ωB97M-V//ωB97X-D3(BJ) predicts that the gas-phase ion-pair formation e⁻ + Ta(NtBu)H → Ta(NtBu)⁺ + H⁻ + e⁻ (remark: not checked against measurements; a ground state's spin is unsure; spin-contaminated; lacks the spin-orbit correction) has a thermodynamic threshold (T = 0 K) of 8.65 eV. r2SCAN+rVV10 predicts that the reaction O(surface) + 2 HF(g) → 2 F(surface) + H2O(g) on initially bare monoclinic HfO2(-111), after replacing 0.8 O per nm² by 2 F each (1.31 nm² cell) (remark: not checked against measurements) has a mean ΔE$_{rxn}$ from zero up to this coverage of -2.70 eV. r²SCAN predicts that vacancy-mediated Mo diffusion in intermetallic CuAl$_2$ (I4/mcm) (Al-site substitutional–vacancy pair, vacancy also on the Al site) has a Bader charge of Mo in the lowest-energy configuration of -0.13 e, a μ(Mo) in the lowest-energy state of 0.94 μB, a defect-induced volume change upon relaxation, lowest-energy state of -13.6 Å^3, a closest Mo-Al contact in the lowest-energy structure of 2.77 Å and a closest Mo-Cu contact in the lowest-energy structure of 3.18 Å. r²SCAN gives interstitial Ru in alpha-Al2O3 (R-3c) (charge -2) an O QTAIM charge (single atom, 3.1 Å from the defect centre, higher-valued of 2 site types there) of -1.62 e and a Bader charge on a single Al atom at 3.6 Å from the defect centre of 2.50 e. r2SCAN+rVV10 gives a surface Zn atom (bonded to 4 O; 3.5 Å below the adsorbate-free surface's top heavy atom; one of 2 alike) beside reacted AlEt3 (split into C4H10Al (on O) and C2H5 (on Ga)) on amorphous InGaZnO$_4$ with 6.9 OH groups/nm² (adsorbed at a surface density of 0.86 × 10¹⁴ per cm²) (remark: one small patch, and a learned potential made the glass; the surface is metastable, as it has a lower form; other products may be lower) a shortest Zn–O bond length of 1.85 Å and a largest bonded Zn–O distance of 2.10 Å. RPBE ΔSCF on r2SCAN+rVV10 geometries predicts that a surface Ti atom (bonded to 8 Si, and to C of the adsorbate; level with the adsorbate-free surface's top heavy atom; one of 2 alike) beside intact adsorbed C2H4 on bare C54-TiSi2(001) (coverage 0.64 per nm²) (remark: its lab check passed, but had no case like this; the thin slab distorts; the surface is metastable, as it has a lower form) has a Ti 2p3/2 binding energy shift relative to the substrate peak of 0.36 eV. RPBE//rev-vdW-DF2 gives the dehydrogenation of Hacac* to acac* and H* over Pt(111) (Hacac: acetylacetone (enol), acac: acetylacetonate) (remark: not checked against measurements) a ΔE of reaction with adsorbates at infinite separation of 0.30 eV. r2SCAN+SOC gives Mo2CoB2 (Immm) (r2SCAN structure, axes a < b < c) a ρλ along the a axis at constant λ of 10.5 ×10⁻¹⁶ Ω m², a resistivity–mean free path product for transport along b, constant-λ approximation of 8.71 ×10⁻¹⁶ Ω m², a ρ₀λ product along c (constant mean free path approximation) of 14.0 ×10⁻¹⁶ Ω m² and a resistivity scaling figure of merit ρλ (constant-λ approximation, from orientation-averaged σ) of 10.7 ×10⁻¹⁶ Ω m². HSE06 (relaxed in HSE06) gives interstitial O in non-crystalline In-Ga oxide of metal ratio In:Ga = 2:1 (where, in charge state 0, a peroxide bond joins an O lying 1.96 and 2.23 Å from two Ga atoms to an O lying 1.96 Å from Ga and 2.28 Å from In) (remark: a learned potential made the glass; not checked against measurements, and a related check on crystals missed; the RPA puts such levels lower in energy; one site in one model) a (0/2-) level's depth below the conduction band minimum of 0.77 eV. rev-vdW-DF2//r2SCAN+rVV10 gives bis(ethylcyclopentadienyl)ruthenium adsorbed on a full inhibitor layer of hexafluoroacetylacetone (enol) (bound by Hhfac → C5HO2F6* + ½ H2; 2.8 per nm²) on pristine TiN(100) (A = 1.78 nm² per cell) (remark: not checked against measurements; its electronic state is in doubt) a ΔE$_{ads}$ for the molecularly adsorbed state (negative = stable) of -0.51 eV. ωB97X-D3(BJ) gives the gas-phase ligand exchange TaBr5 + AlI3 → TaBr4I + AlBrI2 a S(products) − S(reactants) at 298 K and 1 bar of 18.0 J/(mol K) and a ΔZPE_rxn of 0.0 kJ/mol. transition-state theory on r2SCAN-D4//PBE0-D3(BJ) gives the gas-phase reaction AlH2(OH) → AlH + H2O (remark: not checked against measurements) a log10(k∞/s⁻¹) at 200 °C of -19.0, a log10(k∞/s⁻¹) at 300 °C of -13.3 and a log10(k∞/s⁻¹) at 400 °C of -9.2. r2SCAN+rVV10 gives perovskite SrTiO3 with 3 Ba for Sr in 4 formula units (lowest arrangement found, (001) film at -3% biaxial strain, space group P4mm) (remark: not checked against measurements; for one orientation of the dopants) a max. O displacement from ideal site of 0.06 Å. r2SCAN+rVV10 gives a rearranged form of fluorinated wurtzite ZnO(10-10), with F, after adsorbing 6.0 HF per nm² (1.34 nm² cell) (remark: a rebuilt layer, which a real surface needn't reach) a HOMO level of the slab's upper half relative to vacuum of -7.29 eV and a lowest unoccupied state in the upper half of the slab, referenced to the vacuum level of -5.16 eV. RPBE//r2SCAN+rVV10 gives the etch step (*Ge)(*GeH)GeF2 + HF(g) + H2O(g) → (*Ge)GeF3 + *GeH2 + H2O(g) (HF breaking the Ge-Ge chain bond, with H2O as the proton's relay; once the site has reacted with 1 HF) on Ge(110):H (1 H per top Ge) (simulation cell of 1.36 nm²) (remark: not checked against measurements) a coadsorption energy E$_{coads}$ of both reactant molecules (negative = bound) of -0.43 eV, a net energy change from isolated reactants to isolated products of 0.61 eV, an adsorbed product complex energy with respect to the isolated reactants of 0.56 eV and a desorption energy of the gas-phase product of 0.06 eV. PBE0-D3(BJ) gives the gas-phase reaction SnCl3(NEt2) → SnCl2(NEt2) + Cl a Sn-Cl bond distance to the departing ligand in the reactant complex of 2.321 Å, a summed Wiberg-Mayer bond order to the departing ligand of 0.79, a relaxed force constant of the breaking bond of 218 N/m, a Q$_{Bader}$(L), L = leaving ligand, reactant geometry of -0.56 e and an electronic dissociation energy with fragments kept at their geometries in the reactant of 359 kJ/mol.